According to r2SCAN+rVV10, Fe in place of Ti paired with a vacancy of O at the 180° domain wall on (110) in tetragonal PbTiO3 (with a and b clamped to SrTiO3, charge +1, defect at (0.5, 0.5, 0.5) and (0.5, 0.5, 0) of the non-polar parent's cell, one defect per 91 Å² of wall) (remark: not checked against measurements) has a domain-wall propagation barrier in the absence of the defect, at equal wall area of 0.339 eV.